We ran DD-RSH-CAM with spin-orbit coupling on SrSc2Te4 (space group No. 62) and found that its theoretical bandgap difference (lowest direct − fundamental, DD-RSH-CAM) is 0.00 eV. We ran DD-RSH-CAM with spin-orbit coupling on zircon-type ScAsO4 (space group I41/amd) and found that its theoretical bandgap difference (lowest direct − fundamental, DD-RSH-CAM) is 0.00 eV.